Simulation summary

Hf1 S4 Sn1 (No. 82)
functional: DFT-LDA
remark: doubtful: it relaxed to a cell whose proportions differ from the given one's by over 8%
hole eff. mass (directional harmonic avg.): 0.850 m_0

H2 I4 K1 Tl1 (No. 97)
functional: hybrid DFT (HSE06)
remark: doubtful
hole eff. mass (directional harmonic avg.): 0.962 m_0

Al3 Ca2 Ga1 Te8 (No. 6)
functional: DFT (PBEsol)
hole eff. mass (directional harmonic avg.): 0.427 m_0
Hill shear modulus: 16.88 GPa
Young's modulus (Voigt–Reuss–Hill average): 42.58 GPa
maximum zone-centre phonon frequency ω_max of the modelled cell: 347.7 cm^-1
mixing enthalpy with respect to Cccm CaAl2Te4 and Cccm CaGa2Te4: 0.402 meV per atom
isotropic Poisson ratio (VRH): 0.262

Ti2ZrNi4Sb4 (I-42m)
functional: DFT (r2SCAN)
remark: doubtful
hole eff. mass (directional harmonic avg.): 0.828 m_0